First-principles data

## ordered CsSrAs0.5P0.5 (space group P4mm)
r2SCAN+rVV10 shifted to the HSE06 gap results
ordinary refractive index at 589 nm: 2.81
real part of the refractive index for E ∥ c at 589 nm: 2.79

## NpBe2RbCl8 (space group R-3)
r2SCAN+rVV10 shifted to the HSE06 gap results
ordinary refractive index at 589 nm: 1.72
real part of the refractive index for E ∥ c at 589 nm: 1.75

## NpCaNa2Br8 (space group P2/m)
r2SCAN+rVV10 shifted to the HSE06 gap results
RI at 589 nm (vibration direction 19° from a): 1.90
b-axis refractive index at 589 nm: 1.92
n at 589 nm along the indicatrix axis 22° from the crystallographic c axis: 1.93

## Cs2SeI4 (space group I4/mmm)
r2SCAN+rVV10 shifted to the HSE06 gap results
ordinary refractive index at 589 nm: 2.60
real part of the refractive index for E ∥ c at 589 nm: 1.74

## ordered Cs1.5Rb0.5CdH4 (space group P-3m1)
r2SCAN shifted to the HSE06 gap results
ordinary refractive index at 589 nm: 1.77
real part of the refractive index for E ∥ c at 589 nm: 1.78

## ReCs5O6 (space group C2/m)
r2SCAN shifted to the HSE06 gap results
RI at 589 nm (vibration direction 7° from a): 2.05
b-axis refractive index at 589 nm: 2.06
refractive index at 589 nm nearly normal to the ab plane: 2.09

## C6H17GeN3S3 (space group P-1)
r2SCAN+rVV10 shifted to the HSE06 gap results
589 nm refractive index along an indicatrix axis inclined at 27° to b: 1.86
RI at 589 nm (vibration direction 39° from a): 1.90
n at 589 nm along the indicatrix axis 16° from the crystallographic c axis: 1.95

## SnMgAg2Te4 (space group I-42m)
r2SCAN+rVV10 shifted to the HSE06 gap results
ordinary refractive index at 589 nm: 2.79
real part of the refractive index for E ∥ c at 589 nm: 3.44

## V3SeI3Br4 (space group P1)
r2SCAN+U+rVV10 shifted to the HSE06 gap results
RI at 589 nm (vibration direction 49° from a): 2.26
589 nm refractive index along an indicatrix axis inclined at 22° to b: 2.53
RI at 589 nm (vibration direction 42° from a): 2.53

## Hf2ZnNaF11 (space group C2/m)
r2SCAN shifted to the HSE06 gap results
real part of the refractive index for E ∥ c at 589 nm: 1.46
b-axis refractive index at 589 nm: 1.47
RI (589 nm, ⊥ bc plane): 1.48

## C14H12BrClOS (space group P1)
r2SCAN+rVV10 shifted to the HSE06 gap results
RI at 589 nm (vibration direction 59° from a): 1.79
589 nm refractive index along an indicatrix axis inclined at 31° to b: 1.82
n at 589 nm along the indicatrix axis 20° from the crystallographic c axis: 1.93

## W5Zn4CuBa10O30 (space group C2/m)
r2SCAN shifted to the HSE06 gap results
n at 589 nm along the indicatrix axis 54° from the crystallographic c axis: 2.05
RI at 589 nm (vibration direction 26° from a): 2.08
b-axis refractive index at 589 nm: 2.08

## CaLiBr3 (space group P2_1/m)
r2SCAN+rVV10 shifted to the HSE06 gap results
RI at 589 nm (vibration direction 13° from a): 1.75
n at 589 nm along the indicatrix axis 17° from the crystallographic c axis: 1.77
b-axis refractive index at 589 nm: 1.78

## Cs2SrFeBr6 (space group C2/m)
r2SCAN+U+rVV10 shifted to the HSE06 gap results
RI at 589 nm (vibration direction 11° from a): 1.80
589 nm refractive index along an indicatrix axis inclined at 9° to b: 1.80
n at 589 nm along the indicatrix axis 7° from the crystallographic c axis: 1.83

## Li4PdP2S8 (space group P-1)
r2SCAN shifted to the HSE06 gap results
RI at 589 nm (vibration direction 29° from a): 2.16
589 nm refractive index along an indicatrix axis inclined at 35° to b: 2.24
n at 589 nm along the indicatrix axis 46° from the crystallographic c axis: 2.45

## GaCd2LiSe4 (space group I-4)
r2SCAN+rVV10 shifted to the HSE06 gap results
ordinary refractive index at 589 nm: 2.62
real part of the refractive index for E ∥ c at 589 nm: 2.60

## C38H18O12S2 (space group P-1)
r2SCAN+rVV10 shifted to the HSE06 gap results
n at 589 nm along the indicatrix axis 53° from the crystallographic c axis: 1.59
n at 589 nm along the indicatrix axis 37° from the crystallographic c axis: 2.42
589 nm refractive index along an indicatrix axis inclined at 31° to b: 2.46

## USr3N4 (space group P2/c)
r2SCAN shifted to the HSE06 gap results
RI at 589 nm (vibration direction 10° from a): 2.57
b-axis refractive index at 589 nm: 2.65
refractive index at 589 nm nearly normal to the ab plane: 2.71

## ordered CuGe0.75Si0.25O3 (space group Pmm2)
r2SCAN+rVV10 shifted to the HSE06 gap results
refractive index along the a axis at 589 nm: 1.97
b-axis refractive index at 589 nm: 1.81
real part of the refractive index for E ∥ c at 589 nm: 1.86

## K5SrNbP4 (space group Cc)
r2SCAN+rVV10 shifted to the HSE06 gap results
b-axis refractive index at 589 nm: 2.97
n at 589 nm along the indicatrix axis 23° from the crystallographic c axis: 3.05
RI at 589 nm (vibration direction 20° from a): 3.07

## Cu2Ag2O3 (space group I4_1/amd)
r2SCAN shifted to the HSE06 gap results
ordinary refractive index at 589 nm: 2.87
real part of the refractive index for E ∥ c at 589 nm: 2.90

## V2MnCaBa2F14 (space group C2/c)
r2SCAN+U shifted to the HSE06 gap results
n at 589 nm along the indicatrix axis 18° from the crystallographic c axis: 1.54
b-axis refractive index at 589 nm: 1.55
RI at 589 nm (vibration direction 20° from a): 1.56

## W3MoSe8 (space group P-6m2)
r2SCAN+rVV10 shifted to the HSE06 gap results
ordinary refractive index at 589 nm: 4.75
real part of the refractive index for E ∥ c at 589 nm: 3.29

## LiCa3OsO6 (space group R-3c)
r2SCAN shifted to the HSE06 gap results
ordinary refractive index at 589 nm: 2.22
real part of the refractive index for E ∥ c at 589 nm: 2.29

## Rb2K2O5N2 (space group Immm)
r2SCAN shifted to the HSE06 gap results
refractive index along the a axis at 589 nm: 1.47
b-axis refractive index at 589 nm: 1.49
real part of the refractive index for E ∥ c at 589 nm: 1.49

## CrGa2S4 (space group P-1)
r2SCAN+rVV10 shifted to the HSE06 gap results
589 nm refractive index along an indicatrix axis inclined at 41° to b: 2.23
n at 589 nm along the indicatrix axis 31° from the crystallographic c axis: 2.50
RI at 589 nm (vibration direction 6° from a): 2.52

## Be2CdK2S4 (space group C2/m)
r2SCAN shifted to the HSE06 gap results
n at 589 nm along the indicatrix axis 36° from the crystallographic c axis: 2.11
b-axis refractive index at 589 nm: 2.20
RI at 589 nm (vibration direction 16° from a): 2.22

## CeBiFe2O6 (space group Pc)
r2SCAN+U shifted to the HSE06 gap results
refractive index along c* at a wavelength of 589 nm: 2.41
b-axis refractive index at 589 nm: 2.41
refractive index along the a axis at 589 nm: 2.44

## AgGdBaSeS2 (space group Cmcm)
r2SCAN+rVV10 shifted to the HSE06 gap results
refractive index along the a axis at 589 nm: 2.68
b-axis refractive index at 589 nm: 2.60
real part of the refractive index for E ∥ c at 589 nm: 2.66

## InI2Br (space group P-1)
r2SCAN+rVV10 shifted to the HSE06 gap results
RI at 589 nm (vibration direction 25° from a): 2.33
n at 589 nm along the indicatrix axis 21° from the crystallographic c axis: 2.34
589 nm refractive index along an indicatrix axis inclined at 58° to b: 2.40

## RbLa2CuSe3S (space group Cmcm)
r2SCAN+rVV10 shifted to the HSE06 gap results
refractive index along the a axis at 589 nm: 2.67
b-axis refractive index at 589 nm: 2.56
real part of the refractive index for E ∥ c at 589 nm: 2.71

## YPbCsCl6 (space group P312)
r2SCAN+rVV10 shifted to the HSE06 gap results
ordinary refractive index at 589 nm: 1.76
real part of the refractive index for E ∥ c at 589 nm: 1.72